DFT results

PBEsol against the same mixture gives Ca2Pd8As (space group P4/mmm, no. 123) (compare: mixture) a formation energy with respect to competing phases (PBEsol) of 39 meV atom⁻¹. PBEsol against the same mixture gives LiAl(CO3)2 (space group R-3, no. 148) (compare: mixture) a formation energy with respect to competing phases (PBEsol) of -60 meV atom⁻¹. PBEsol against the same mixture gives Hf2Ti5Al13 (space group Pmmm) (compare: mixture) a formation energy with respect to competing phases (PBEsol) of 14 meV atom⁻¹. PBEsol against the same mixture predicts that Y8N7 (space group Fm-3m, no. 225) (compare: mixture) has a formation energy with respect to competing phases (PBEsol) of 2 meV atom⁻¹. PBEsol against the same mixture predicts that BaAu2 (space group P6/mmm, no. 191) (compare: mixture) has a formation energy with respect to competing phases (PBEsol) of -51 meV atom⁻¹. PBEsol against the same mixture predicts that SmPt2B2C (space group I4/mmm, no. 139) (compare: mixture) has a formation energy with respect to competing phases (PBEsol) of 26 meV atom⁻¹. PBEsol against the same mixture predicts that Mo5SiSb2 (space group I4/mcm, no. 140) (compare: mixture) has a formation energy with respect to competing phases (PBEsol) of 217 meV atom⁻¹. PBEsol against the same mixture predicts that YZr3N5 (space group Cm, no. 8) (compare: mixture) has a formation energy with respect to competing phases (PBEsol) of 55 meV atom⁻¹. PBEsol against the same mixture predicts that LuRe2BC (space group Cmcm) (compare: mixture) has a formation energy with respect to competing phases (PBEsol) of 18 meV atom⁻¹. PBEsol against the same mixture gives IrB3S3 (space group Cm, no. 8) (compare: mixture) a formation energy with respect to competing phases (PBEsol) of 54 meV atom⁻¹.